Calculated properties

- Fe2GaMoO6 (R3), transition: Curie: r²SCAN+U fit to orders mean-field Curie temperature from energy mapping 813 K, paramagnetic Curie temperature θ_p by total-energy mapping of magnetic orders -689 K, magnon bandwidth from energy mapping 199 meV, spin-wave stiffness constant from a fit to the energies of magnetic configurations 278 meV Å²
- KCrBr3 (Pnma): r²SCAN fit to orders, mean field mean-field Curie temperature from energy mapping 346 K
- Ba2MnFeO6 (R-3m), transition: Curie: r²SCAN+U fit to orders, mean field mean-field Curie temperature from energy mapping 157 K
- Ba2FeO4 (Cmce): r²SCAN+U fit to orders, mean field mean-field Curie temperature from energy mapping 354 K
- NiPdF6 (R-3): r²SCAN+U fit to orders, mean field mean-field Curie temperature from energy mapping 14 K
- La2CoMnO6 (P21/c), transition: Curie: r²SCAN+U fit to orders, mean field mean-field Curie temperature from energy mapping 380 K
- NiMn7O12 (C2/c), transition: Curie: r²SCAN+U fit to orders mean-field Curie temperature from energy mapping 274 K, paramagnetic Curie temperature θ_p by total-energy mapping of magnetic orders 189 K, magnon bandwidth from energy mapping 99 meV, spin-wave stiffness constant from a fit to the energies of magnetic configurations 28 meV Å²
- MnF2 (P-31m), transition: Curie: r²SCAN+U fit to orders, mean field mean-field Curie temperature from energy mapping 84 K
- Na3Fe4O8 (P1), transition: Curie: r²SCAN fit to orders mean-field Curie temperature from energy mapping 1751 K, paramagnetic Curie temperature θ_p by total-energy mapping of magnetic orders -1828 K, magnon bandwidth from energy mapping 221 meV
- PrMnO3 (Pnma): r²SCAN+U fit to orders, mean field mean-field Curie temperature from energy mapping 615 K
- V2O3F (Amm2): r²SCAN+U fit to orders, mean field mean-field Curie temperature from energy mapping 320 K
- KFeCl4 (I-4), transition: Curie: r²SCAN+U fit to orders, mean field mean-field Curie temperature from energy mapping 2 K
- Rb2TiVF6 (C2/m), transition: Curie: r²SCAN+U fit to orders, mean field mean-field Curie temperature from energy mapping 697 K
- FeMoF6 (R-3), transition: Curie: r²SCAN+U fit to orders, mean field mean-field Curie temperature from energy mapping 337 K
- Mn2TeO6 (P2_12_12), transition: Curie: r²SCAN+U fit to orders, mean field mean-field Curie temperature from energy mapping 366 K
- CoCrO3 (R3c), transition: Curie: r²SCAN+rVV10 fit to orders, mean field mean-field Curie temperature from energy mapping 171 K
- Rb8Mn4F19 (Pm-3m), transition: Curie: r²SCAN+U fit to orders mean-field Curie temperature from energy mapping 192 K, paramagnetic Curie temperature θ_p by total-energy mapping of magnetic orders -192 K, magnon bandwidth from energy mapping 35 meV, spin-wave stiffness constant from a fit to the energies of magnetic configurations 134 meV Å²
- AgCr2Te3I (Ima2): r²SCAN fit to orders, mean field mean-field Curie temperature from energy mapping 451 K
- Ac2CoMnO6 (C2/m): r²SCAN+U fit to orders, mean field mean-field Curie temperature from energy mapping 481 K
- CoFeF6 (P2_1/c), transition: Curie: r²SCAN+U fit to orders, mean field mean-field Curie temperature from energy mapping 588 K
- Li4Fe3F12 (C2), transition: Curie: r²SCAN+U fit to orders mean-field Curie temperature from energy mapping 123 K
- Pb2Mn7O9 (Imm2), transition: Curie: r²SCAN+U fit to orders mean-field Curie temperature from energy mapping 428 K, paramagnetic Curie temperature θ_p by total-energy mapping of magnetic orders -990 K, magnon bandwidth from energy mapping 81 meV
- CrSeCl (P3m1), transition: Curie: r²SCAN+rVV10 fit to orders, mean field mean-field Curie temperature from energy mapping 442 K
- Cr2VWO8 (C2/m): r²SCAN+U fit to orders, mean field mean-field Curie temperature from energy mapping 149 K